r²SCAN run on FeCo5Al4 [No. 123], (110) slab, 6.0 Å film (remark: doubtful) finished: work function = 4.86 eV
r²SCAN run on AgCu9 [No. 12], (100) slab, 12.1 Å film finished: work function = 4.29 eV
MS0 run on Rh4Ni [No. 71], (001) slab, 13.2 Å film finished: work function = 4.76 eV
LDA run on SnGeTe3 [No. 46], (010) slab, 6.3 Å film finished: work function = 5.08 eV
HSE12s run on MgPd2As, (001) film, about 8 Å thick (on the ordered crystal's own axes), with Cd for the outermost Mg finished: work function = 4.75 eV
N12 run on Fe2Ni3Cu [No. 123], (110) slab, 7.0 Å film finished: work function = 4.28 eV
r²SCAN run on Ni5GaSe2 [No. 139], two-dimensional structure, 1 layer finished: work function = 4.88 eV
mBEEF run on CrRh3 [No. 194], (0001) slab, 6.3 Å film (remark: doubtful) finished: work function = 4.97 eV
optB88-vdW run on PtSbSe [No. 31], (100) slab, 10.2 Å film finished: work function = 4.77 eV
AM05 run on PtIn2 [No. 140], (101) slab, 4.2 Å film finished: work function = 4.15 eV
r²SCAN run on Pt2GaSi [No. 11], (001) slab, 18.7 Å film finished: work function = 4.19 eV
r2SCAN+SOC run on YIr2B2 [Fddd], (010) surface, 9.2 Å film finished: work function = 4.58 eV
r2SCAN+rVV10 run on TaTe2 (tantalum ditelluride) [No. 160], two-dimensional structure, 3 layers finished: work function = 5.11 eV
HSE12+SOC run on Ti2NbCN2 [No. 107], (110) slab, 4.3 Å film finished: work function = 2.73 eV
vdW-DF3-opt2 run on WTi3Mo2C6 [C2/m], (100) surface, 13.7 Å film finished: work function = 4.34 eV
GGA-PBEsol run on PdNi [No. 12], (001) slab, 13.0 Å film finished: work function = 5.05 eV